Simulation summary

## ZnRh$_{2}$Mo (110) (P4/mmm), 7.9 Å thick film
TM results
density of states within about 0.2 eV of the Fermi energy: 0.761 states/eV per atom

## PdMgF$_{4}$, (010) film, t$_{film}$ ≈ 13 Å, surface ∥ parent {110}_tet, Br replacing the outermost F
DFT-PBEsol results
density of states within about 0.2 eV of the Fermi energy: 0.857 states/eV per atom

## Cu$_{2}$NiSi (100) (I$\bar{4}$m2), 9.0 Å thick film
MS-B86bl results
density of states within about 0.2 eV of the Fermi energy: 0.395 states/eV per atom

## ZnAgHf, (11-20) film, thickness ~9 Å, Mg replacing the outermost Ag atoms
DFT-r2SCAN results
density of states within about 0.2 eV of the Fermi energy: 0.629 states/eV per atom

## AlGa$_{2}$Ca (001) (Pnma), 11.2 Å thick film
DFT-r2SCAN results
density of states within about 0.2 eV of the Fermi energy: 0.288 states/eV per atom

## Zn$_{2}$Ir$_{3}$Y$_{3}$Mg (Amm2)
DFT-PBEsol results
density of states within about 0.2 eV of the Fermi energy: 0.504 states/eV per atom
Voigt–Reuss–Hill shear modulus: 39.79 GPa
isotropic Young's modulus in the Voigt–Reuss–Hill (VRH) scheme: 107.1 GPa
ν$_{VRH}$: 0.346
polycrystalline P-wave velocity: 4.165 km/s
S-wave velocity of the polycrystalline material: 2.022 km/s

## Sc4AgIn2Ga (R-3m), (10-10) surface, 5.6 Å film
DFT-r2SCAN results
density of states within about 0.2 eV of the Fermi energy: 1.069 states/eV per atom

## Nb2RuAl3 (P63/mmc), (10-10) surface, 13.4 Å film
r²SCAN+SOC results
density of states within about 0.2 eV of the Fermi energy: 0.627 states/eV per atom